MgAu2Al [P63/mmc] was studied in MACE-MPA-0 (machine-learned potential), where its C44 equals 29.51 GPa.